Calculated properties

## Ti2Al3 (space group P4/m)
DFT (r2SCAN) results
calculated band gap: 0.00 eV

## Cs2AgF5 (space group P4/mmm), neutral F vacancy (5-fold site), 32-atom cell
DFT (r2SCAN) results
net magnetic moment of the simulation cell (spin only): 1 μ_B
maximum site-projected spin moment: 0.552 μ_B

## PbMn2Cl6 (space group P-31m)
DFT (r2SCAN) results
formation energy from the elements: -1.55 eV per atom

## CoTeS (space group P3m1), freestanding sheet, layer count 1
DFT (r2SCAN) results
density of states N(E) averaged over approximately E_F ± 0.2 eV: 0.389 states/eV per atom